{"formula": "corundum (Al2O3)", "case": "Fe-on-Al substitution, charge +1, spin 1, about C1 symmetry, nucleus: Al with 6 O at 1.84 to 1.99 Å, 2.81 Å from the atom with the most spin", "xc": "DD-PBE0 on HSE06 geometries", "remark": "the isotropic part lacks core polarization", "isotropic ²⁷Al hyperfine coupling a [MHz]": 5.63, "axial ²⁷Al hyperfine coupling b (A∥ = a + 2b) [MHz]": 1.16}